Calculated properties

zinc-blende gallium arsenide (F-43m, #216), carbon–sulfur complex (C_As–S_As), charge state 0 by r2SCAN (remark: such values missed their lab check; one k-point can split like atoms by about 0.3 eV) → initial-state E_B(defective) − E_B(pristine) for As 3d, averaged over 2 atoms 3.4 Å from the defect center 0.00 eV, initial-state E_B(defective) − E_B(pristine) for As 3d, averaged over 2 atoms 4.4 Å from the defect center -0.09 eV, initial-state E_B(defective) − E_B(pristine) for As 3d, averaged over 2 atoms 5.2 Å from the defect center -0.11 eV, initial-state shift in As 3d core-electron binding energy (ΔCEBE) from its perfect-crystal value, for a single atom 5.9 Å from the defect center -0.11 eV
cubic aluminum arsenide, substitutional tin on the aluminum site (Sn_Al), charge state +1 by r2SCAN (remark: such values missed their lab check; one k-point can split like atoms by about 0.3 eV) → initial-state E_B(defective) − E_B(pristine) for As 3d, averaged over 4 atoms 2.6 Å from the defect center 0.76 eV